Crystal & Symmetry & Case & Method & Remark & Result \\
\hline
Sc4PdPt3Zn2 & Cm & - & r2SCAN & - & ΔEf -1.0 eV/atom \\
TaCuGaAl & Pmmm & - & N12 & - & density of states within about 0.2 eV of the Fermi energy 0.234 states/eV per atom; mean magnitude of the group velocity on the Fermi surface 6.977 10⁵ m/s; modulus of rigidity (Hill average) 95.33 GPa; VRH-averaged elastic modulus E 237.8 GPa; ħω_p (directional average) 5.143 eV; directionally averaged resistivity–mean free path product 15.91 10⁻¹⁶ Ω m² \\
Al2CO & P-4m2 & - & PBEsol on HSE06 bands+SOC & - & direction-averaged μe at 300 K 518.4 cm2/V·s; mobility of electrons within the basal plane at T = 300 K 318.4 cm2/V·s; c-axis component of the electron mobility tensor at 300 K 918.4 cm2/V·s; 300 K hole mobility μp, avg. over crystal directions 61.61 cm2/V·s; basal-plane hole mobility at 300 K 86.82 cm2/V·s \\
1T-NbSe2 & P-3m1 & at 4 GPa & GFN1-xTB (tight binding) & without LO-TO splitting & highest-frequency Γ mode without LO–TO splitting 297 cm⁻¹ \\